DFT results

With PBE, we obtain for ordered Ge0.125Si0.875C (No. 156) (sheared by +1.5% between the [1-100] and [0001] axes) an energy relative to the unstrained cell of 1.151 meV/atom and a shear stress of 2.298 GPa.

Calculations on HfZr2TiO8 (No. 6) (biaxial ε∥ = -3%, (001) plane) with SevenNet-l3i5+D3(BJ) (machine-learned potential) yield an energy relative to the unstrained cell of 2.932 meV/atom and a mean in-plane stress, positive in tension of -0.817 GPa.

With MACE-MPA-0 (machine-learned potential), we obtain for Ba2HgZnO4 (No. 123) (biaxial ε∥ = +2%, (001) plane) an energy relative to the unstrained cell of 6.066 meV/atom and a mean in-plane stress, positive in tension of 2.414 GPa.

With PBE, we obtain for YSc2AlN4 (No. 119) (uniaxial strain ε = +0.75% along [100]) an energy relative to the unstrained cell of 0.533 meV/atom and a uniaxial stress, positive in tension of 2.037 GPa.

With GFN1-xTB (tight binding), we obtain for Ga5AlAs6 (No. 8) (biaxially strained by +1.5% in the (001) plane, cell otherwise fixed) an energy relative to the unstrained cell of 4.137 meV/atom and a mean in-plane stress, positive in tension of 1.867 GPa.

Calculations on a sheet of TaWS3Se (εyy = +2%, other strain components zero, y in-plane and ⊥ shortest lattice vector) with PET-OMAD-S (machine-learned potential) yield an energy relative to the unstrained cell of 3.901 meV/atom and a uniaxial stress, positive in tension of 2.022 N/m.

With PET-OMAD-S (machine-learned potential), we obtain for ordered Hf0.5Ti0.5Ge (No. 38) (biaxial ε∥ = +1%, (001) plane) an energy relative to the unstrained cell of 2.484 meV/atom and a mean in-plane stress, positive in tension of 2.361 GPa.

Calculations on ZrNbNi2 (Pm) (-1.2% uniaxial strain along [010]) with PET-OMAD-S (machine-learned potential) yield an energy relative to the unstrained cell of 0.586 meV/atom and a uniaxial stress, positive in tension of -1.095 GPa.

With PBEsol, we obtain for YSc2In2N5 (No. 44) (biaxially strained by +1.6% in the (001) plane, cell otherwise fixed) an energy relative to the unstrained cell of 8.711 meV/atom and a mean in-plane stress, positive in tension of 6.816 GPa.

With rigid-ion Morse (force field), we obtain for ordered Zr0.5Ti0.5O2 (No. 119) (biaxially strained by +2% in the (001) plane, cell otherwise fixed) an energy relative to the unstrained cell of 15.76 meV/atom and a mean in-plane stress, positive in tension of 9.219 GPa.

Calculations on rock-salt potassium fluoride (uniaxial strain ε = -2% along [001]) with r²SCAN+D3(BJ)-ATM yield an energy relative to the unstrained cell of 1.988 meV/atom and a uniaxial stress, positive in tension of -1.786 GPa.

Calculations on 3C-carborundum (uniaxial strain ε = -0.75% along [110]) with PET-MAD-S 1.6+D3(BJ) (machine-learned potential) yield an energy relative to the unstrained cell of 0.818 meV/atom and a uniaxial stress, positive in tension of -3.353 GPa.

Calculations on ordered Sc0.125In0.875N (No. 12) (uniaxial strain ε = -1% along [001]) with PET-OMat-S (machine-learned potential) yield an energy relative to the unstrained cell of 0.904 meV/atom and a uniaxial stress, positive in tension of -2.340 GPa.

With PBE, we obtain for a sheet of Nb5S8 (+0.8% equibiaxial in-plane strain) an energy relative to the unstrained cell of 1.423 meV/atom and a mean in-plane stress, positive in tension of 2.214 N/m.

Calculations on CaAgGaSb2 (No. 156) (biaxial ε∥ = +1%, (0001) plane) with MACE-MPA-0 (machine-learned potential) yield an energy relative to the unstrained cell of 1.326 meV/atom and a mean in-plane stress, positive in tension of 0.745 GPa.

Calculations on a sheet of cadmium dibromide (+0.75% equibiaxial in-plane strain) with PBE yield an energy relative to the unstrained cell of 0.423 meV/atom and a mean in-plane stress, positive in tension of 0.255 N/m.

With CHGNet 0.3.0 (machine-learned potential), we obtain for Ag5CuSn6 (No. 164) (biaxial ε∥ = -1%, (0001) plane) an energy relative to the unstrained cell of 0.784 meV/atom and a mean in-plane stress, positive in tension of -0.499 GPa.

Calculations on Li6PBi (No. 187) (biaxial ε∥ = +0.75%, (0001) plane) with PET-OMAD-S (machine-learned potential) yield an energy relative to the unstrained cell of 0.578 meV/atom and a mean in-plane stress, positive in tension of 0.697 GPa.

Calculations on Ta2Mo2O11 (No. 166) (+2.25% strain along [11-20], no Poisson relaxation) with PBE+D3(BJ) yield an energy relative to the unstrained cell of 3.359 meV/atom and a uniaxial stress, positive in tension of 3.401 GPa.

Calculations on powellite (calcium molybdenum oxide) (biaxial ε∥ = -1%, (001) plane) with r2SCAN yield an energy relative to the unstrained cell of 1.505 meV/atom and a mean in-plane stress, positive in tension of -1.899 GPa.

With MACE-MPA-0 (machine-learned potential), we obtain for β-tin elemental silicon (No. 141) (uniaxial strain ε = +3% along [110]) an energy relative to the unstrained cell of 5.584 meV/atom and a uniaxial stress, positive in tension of 3.802 GPa.

Calculations on BaSrZr2O6 (No. 160) (biaxially strained by +2.25% in the (0001) plane, cell otherwise fixed) with MACE-MPA-0 (machine-learned potential) yield an energy relative to the unstrained cell of 15.71 meV/atom and a mean in-plane stress, positive in tension of 7.000 GPa.

With PET-OMAD-S (machine-learned potential), we obtain for InGaN2 (P3m1) (+3% biaxial strain in the (11-20) plane) an energy relative to the unstrained cell of 20.77 meV/atom and a mean in-plane stress, positive in tension of 8.160 GPa.

Calculations on a sheet of WSeTe (-1% in-plane uniaxial strain perpendicular to the shortest lattice vector) with Stillinger-Weber (force field) yield an energy relative to the unstrained cell of 1.087 meV/atom and a uniaxial stress, positive in tension of -1.036 N/m.